DFT results

## gaseous SO2F, name: fluorodioxosulfur
ωB97M-V//ωB97X-D3(BJ) results
EA_ad: 3.89 eV